First-principles data

compound & system & functional & remark & result \\
\hline
an N vacancy with added 2 F near the interface of Si2N2O on Si(001) & 0.2 Å into the Si from interface 1 & TASK & one site in one model; includes a wider rearrangement of the stack; the same calculation in HSE06 missed its lab check & transition level above valence band of Si (0/-1) 0.88 eV \\
H-containing Si vacancy near the interface of Si$_3$N$_4$ on (001) Si & 3.8 angstroms inside the silicon from interface 1 & TASK & one site in one model; a broken-symmetry spin state; the same calculation in HSE06 missed its lab check & transition level above valence band of Si (0/-1) 0.74 eV; transition level above valence band of Si (-1/-2) 0.98 eV \\
interstitial H near the Si(001)/HfSiO$_4$ interface & 6.8 Å into the amorphous HfSiO4 from interface 1, the upper (001) face of Si against HfSiO4, bonded to 1 O at charge +1, bonded to 1 Hf at charge -1 & DFT-r2SCAN & one site in one model; the same calculation in HSE06 missed its lab check & transition level above valence band of Si (+1/-1) 0.61 eV \\